Calculated properties

Zn₄S₃Se in P3m1, -1% biaxial strain parallel to (0001) / Stillinger-Weber (force field) / strain energy 1.624 meV/atom / avg. in-plane stress (+ = tension) -1.281 GPa
BaSrNi₄O₈ in Pmmn / r2SCAN / total magnetic moment per atom 0.29 μB per atom